Formula & Symmetry & System & Theory & Remark & Result \\
\hline
Zn2PI & R3m & (11-20) surface, 6.0 Å film & PBE & doubtful: it includes the strain energy of another functional's geometry & surface energy 0.27 J/m² \\
GaAl2AsSb2 & Pm, no. 6 & neutral missing As atom (v_{As}) (next to 2 Al and 2 Ga), 24 atoms/cell & PBE & - & mean outward shift of the defect site's first shell of neighbours -0.216 Å; largest shift of a host atom 0.663 Å \\